compound & space group & case & theory & E(ε) − E(0) [meV per atom] & average in-plane stress (σ$_{xx}$ + σ$_{yy}$)/2 (tensile > 0) [GPa] \\
\hline
monoclinic NbLiO$_2$S & Cc, #9 & (001)-plane biaxial strain: +2.25% & DFT (PBEsol) & 5.467 & 3.023 \\
Sc2InAlO6 & R3 & -2% biaxial strain in the (0001) plane & r2SCAN meta-GGA & 12.09 & -8.705 \\